GeSi3 in Pm, ε_biax = -3% in the (001) plane; GGA-PBE (remark: doubtful); strain energy 25.08 meV/atom
Cd4HgS5 in Imm2, +2% biaxial strain in the (001) plane; Stillinger-Weber (force field); strain energy 6.708 meV/atom; average in-plane stress (σxx + σyy)/2 (tensile > 0) 2.114 GPa
AsClCuIn in I212121, ε_biax = +3.6% in the (001) plane; PET-MAD-S 1.6 (machine-learned potential); strain energy 9.198 meV/atom; average in-plane stress (σxx + σyy)/2 (tensile > 0) 1.668 GPa
SSe2Sn2Te, nanosheet, +1.5% in-plane biaxial strain; GGA-PBE; strain energy 3.986 meV/atom; average in-plane stress σ2D (+ tensile, − compressive) 1.029 N/m
BiScSeTe2, sheet, +2.4% uniaxial strain along a shortest lattice vector; CHGNet 0.3.0 (machine-learned potential); strain energy 0.963 meV/atom; uniaxial membrane stress (negative in compression) 0.420 N/m
Na3Bi2 in C2/c, +2.4% uniaxial strain along [100], other dimensions held; GGA-PBEsol; strain energy 1.778 meV/atom; uniaxial normal stress (compression negative) 0.920 GPa
SnSi3O8 in C2, +1.5% biaxial strain in the (001) plane; rigid-ion Morse (force field); strain energy 0.658 meV/atom; average in-plane stress (σxx + σyy)/2 (tensile > 0) 0.458 GPa
K2Sn2AsSb in P3m1, +2% uniaxial strain along [1-100]; GGA-PBE; strain energy 1.602 meV/atom; uniaxial normal stress (compression negative) 0.734 GPa
InGaZnO4 (indium gallium zinc oxide) in R3m, ε_biax = -1.6% in the (0001) plane; GGA-PBE; strain energy 5.138 meV/atom; average in-plane stress (σxx + σyy)/2 (tensile > 0) -4.387 GPa
WMoO6 (tungsten molybdenum oxide) in Pmm2, ε_biax = -1.5% in the (001) plane; GGA-PBEsol (remark: doubtful); strain energy 9.163 meV/atom
wurtzite MgO in P63mc, +0.8% uniaxial strain along [0001]; r2SCAN meta-GGA; strain energy 0.142 meV/atom; uniaxial normal stress (compression negative) 0.524 GPa
CdHgSTe in P3m1, +1.5% strain along [11-20], no Poisson relaxation; Stillinger-Weber (force field); strain energy 1.448 meV/atom; uniaxial normal stress (compression negative) 1.075 GPa
Sn3GeSi2N8 in Pm, +2% biaxial strain in the (100) plane, other dimensions held; MACE-MPA-0 (machine-learned potential); strain energy 9.150 meV/atom; average in-plane stress (σxx + σyy)/2 (tensile > 0) 5.216 GPa
AsCa3Sb in Pm-3m, +1.2% [110] uniaxial strain; PBE+D3(BJ); strain energy 0.711 meV/atom; uniaxial normal stress (compression negative) 0.602 GPa
In2STe in Fmmm, ε_biax = +3% in the (010) plane; r2SCAN meta-GGA; strain energy 9.471 meV/atom; average in-plane stress (σxx + σyy)/2 (tensile > 0) 1.644 GPa
O2Ti(B), ε_biax = -0.8% in the (001) plane; GGA-PBE; strain energy 1.685 meV/atom; average in-plane stress (σxx + σyy)/2 (tensile > 0) -2.679 GPa